{"compound": "Ba2Zn6Ge3(10-10) surface", "space_group": "P-62m, no. 189", "method": "DFT (r2SCAN)", "surface energy [J/m2]": 0.60}
{"compound": "Mg3Nb6O11", "space_group": "P-3m1, no. 164", "method": "DFT (r2SCAN)", "net moment [μB/atom]": 0.00}
{"compound": "HfPd12Pb3(001) surface", "space_group": "P4/mmm, no. 123", "method": "PET-MAD, on structures that it relaxed and DFT didn't", "remark": "on the Pd side of (001), with the saddle 0.07 eV below the gas", "barrier to splitting gaseous H2 by a learned potential, which relaxed the structures [eV]": 0.00}
{"compound": "Zn3Te2Se", "space_group": "Cc, no. 9", "method": "hybrid DFT (HSE06)", "calculated band gap [eV]": 2.08}
{"compound": "Mg5Rh6Sb", "space_group": "Immm", "method": "r2SCAN+rVV10", "net moment [μB/atom]": 0.00}
{"compound": "Mg5Au3", "space_group": "I4/mcm", "system": "neutral Mg vacancy, Mg-rich", "method": "DFT (r2SCAN)", "defect formation energy [eV]": 0.68}
{"compound": "Cs2PtSb2", "space_group": "Cmcm, no. 63", "method": "hybrid DFT (HSE06)", "calculated band gap [eV]": 1.24}
{"compound": "GaAl3O6", "space_group": "P-1", "method": "an optimally tuned hybrid (PBE-based)", "tuned share of exact exchange at short range [%]": 32.3, "spread of the Wannier function that it's tuned on [Å²]": 0.90}
{"compound": "monoclinic ZnAs2", "system": "carriers: electrons, level: amset, length: 16, thickness: 5, oxide: 1, gates: 2, supply: 0.7, off: -8", "method": "DFT (r2SCAN)", "remark": "with a gap too narrow to bar tunnelling", "subthreshold swing of the n-type transistor [mV per decade]": 69, "drain-induced barrier lowering of the n-type transistor [mV/V]": 56}
{"compound": "La2InO2(105) surface", "space_group": "I4/mmm, no. 139", "method": "DFT (PBEsol)", "surface energy [J/m2]": 0.59}
{"compound": "Ag2(NO3)Br", "space_group": "Pnma, no. 62", "method": "the study of doping limits (r2SCAN, against HSE06's band edges)", "n-type doping limit below the conduction-band bottom [eV]": 1.74, "p-type doping limit above the valence-band top [eV]": 0.35}
{"compound": "BiO(NO3)", "space_group": "Aem2, no. 39", "method": "hybrid DFT (HSE06)", "calculated least direct gap [eV]": 4.41}
{"compound": "Ba7Sr5Mo4N16", "space_group": "P2_1, no. 4", "system": "molybdenum-site iridium (Ir_Mo)", "method": "r2SCAN, against HSE06's band edges", "defect's donor level, below the conduction-band bottom [eV]": 1.28, "defect's acceptor level, above the valence-band top [eV]": 2.31, "defect's deepest level, from the nearer band edge [eV]": 1.28}
{"compound": "NaCd3O4", "space_group": "Cmmm, no. 65", "method": "DFT (r2SCAN)", "energy of formation [eV/atom]": -1.20}
{"compound": "In2GeSe", "space_group": "I-42d, no. 122", "system": "start: HSE06, carriers: electrons", "method": "G₀W₀@HSE06", "electron mass by G0W0, in the lightest direction [mₑ]": 0.04, "electron mass by G0W0, in the heaviest direction [mₑ]": 0.04, "assured density-of-states mass of the electrons by G0W0 [mₑ]": 0.04, "complexity factor of the electrons by G0W0": 0.9, "assured complexity factor of the electrons by G0W0": 0.9}
{"compound": "Nb36CuGa17C18", "space_group": "P-6m2", "method": "DFT (r2SCAN)", "volume [Å³/atom]": 14.4}